Calculated properties

Ba2PtZn3 (Fmmm) | r²SCAN | unscreened Drude plasma frequency ħω_p 3.99 eV | lowest bare plasma energy over all polarisations 3.35 eV | lowest plasmon excitation energy 8.81 eV | negative of the ratio of the real to the imaginary part of the permittivity at 633 nm 0.95 | solar energy absorption of an opaque layer 37 % | visible light transmittance of a 10 nm film 46 %